Simulation summary

Within HSE06 hybrid DFT, Ga4Mg3O9 (C2/m) is found to have a theoretical E_g (direct) of 3.94 eV and a theoretical energy gap including spin-orbit interaction of 3.94 eV. Within HSE06 hybrid DFT, lanthanum monosilicate (C2/c) is found to have a theoretical E_g (direct) of 6.28 eV. Within HSE06+D3, LuAlTeS2 (R-3m) is found to have a theoretical E_g (direct) of 3.11 eV and a density of 5.12 g/cm³. Within HSE06 hybrid DFT, langasite-type strontium gallogermanate is found to have a theoretical E_g (direct) of 4.70 eV and a theoretical energy gap including spin-orbit interaction of 4.52 eV. Mg2Sc2O5 (Cmcm) was studied in r2SCAN meta-GGA, where its theoretical E_g (direct) equals 4.22 eV. Within HSE06 hybrid DFT, TaAsO4 (P21/c) is found to have a theoretical E_g (direct) of 3.87 eV and a theoretical energy gap including spin-orbit interaction of 3.86 eV. TaMg2YO6 (Pc) was studied in HSE06 hybrid DFT, where its theoretical E_g (direct) equals 6.00 eV. Li2C7O3 (P-3c1) was studied in HSE06 hybrid DFT, where its theoretical E_g (direct) equals 0.13 eV. TaThN3 (Pnma) was studied in HSE06 hybrid DFT, where its theoretical E_g (direct) equals 1.53 eV and its theoretical energy gap including spin-orbit interaction equals 1.43 eV. Within r²SCAN+rVV10, NbSeO3F3 (P3) is found to have a theoretical E_g (direct) of 4.13 eV. Ba4ZrO6 (R-3c) was studied in r²SCAN0, where its theoretical E_g (direct) equals 5.52 eV, its density equals 6.12 g/cm³ and its formation energy with respect to competing phases equals 57 meV/atom. dicobalt trioxide (I-4m2) was studied in r²SCAN+U+rVV10, where its theoretical E_g (direct) equals 1.56 eV. Ti2GaKO6 (C2/c) was studied in r²SCAN+rVV10, where its theoretical E_g (direct) equals 3.62 eV. Within HSE06 hybrid DFT, Ca6N2Te3 (R-3c) is found to have a theoretical E_g (direct) of 2.85 eV and a theoretical energy gap including spin-orbit interaction of 2.77 eV. Within HSE06 hybrid DFT, SbI3Br2Cl6 (P-1) is found to have a theoretical E_g (direct) of 1.83 eV. Within r2SCAN meta-GGA, Ti2GeO6 (I41/amd) is found to have a theoretical E_g (direct) of 2.86 eV. PuGeO4 (I41/a) was studied in HSE06 hybrid DFT, where its theoretical E_g (direct) equals 3.32 eV and its theoretical energy gap including spin-orbit interaction equals 3.19 eV. Within HSE06 hybrid DFT, V7Lu3SbSiO24 (P1) is found to have a theoretical E_g (direct) of 2.53 eV, a density of 5.73 g/cm³ and a formation energy with respect to competing phases of 132 meV/atom. K4Bi3SbO12 (R3) was studied in HSE06 hybrid DFT, where its theoretical E_g (direct) equals 2.29 eV and its theoretical energy gap including spin-orbit interaction equals 2.31 eV. Within HSEsol, LiBaCuSiTe4 (I-4) is found to have a theoretical E_g (direct) of 1.23 eV, a theoretical energy gap including spin-orbit interaction of 1.23 eV, a density of 5.19 g/cm³ and a formation energy with respect to competing phases of 22 meV/atom. Be2Sr3Ba3O8 (R32) was studied in r2SCAN meta-GGA, where its theoretical E_g (direct) equals 3.61 eV. CaLaLuO4 (Pnma) was studied in PBE0, where its theoretical E_g (direct) equals 5.33 eV, its theoretical energy gap including spin-orbit interaction equals 5.31 eV, its density equals 6.91 g/cm³ and its formation energy with respect to competing phases equals 83 meV/atom. Within HSE06 hybrid DFT, B7O2N5F2 (P21) is found to have a theoretical E_g (direct) of 6.12 eV. GaAg11GdAs3Se16 (Cm) was studied in HSE06 hybrid DFT, where its theoretical E_g (direct) equals 0.84 eV.